TaYSr2O6 [C2/m]; r2SCAN + spin-orbit coupling; valence-band spin splitting Δ_v 0.00 meV; linear spin-splitting coefficient for holes 0.00 eV Å; spin splitting of the conduction band 0.00 meV; SOC-induced spin-splitting parameter α (conduction band) 0.00 eV Å
C12H10Cu3I3N6 [P-1]; r2SCAN + spin-orbit coupling; valence-band spin splitting Δ_v 0.00 meV; linear spin-splitting coefficient for holes 0.00 eV Å; spin splitting of the conduction band 0.00 meV; SOC-induced spin-splitting parameter α (conduction band) 0.00 eV Å
Pb2Fr2Ge2O7 [P-3m1]; r2SCAN + spin-orbit coupling; valence-band spin splitting Δ_v 0.00 meV; linear spin-splitting coefficient for holes 0.00 eV Å; spin splitting of the conduction band 0.00 meV; SOC-induced spin-splitting parameter α (conduction band) 0.00 eV Å
BaLa2O4 [C2/c]; r2SCAN + spin-orbit coupling; valence-band spin splitting Δ_v 0.00 meV; linear spin-splitting coefficient for holes 0.00 eV Å; spin splitting of the conduction band 0.00 meV; SOC-induced spin-splitting parameter α (conduction band) 0.00 eV Å